Computed values

- clean Ru(0001), C atom (bonded to 3 H and Hf; one of 2 alike) of intact adsorbed HfCp2Me2, coverage = 0.99/nm2: r2SCAN on r2SCAN+rVV10 geometries (remark: at best metastable, as a reacted form is lower; the hole is probably overscreened in this small cell; a charge-transfer final state, so the main line may lie higher) atoms-in-molecules (AIM) charge on C with the core vacancy present and its charge counted -1.22 e, Bader electron gain ΔN of the adsorbate in response to core ionization (overestimates the transferred charge) 0.70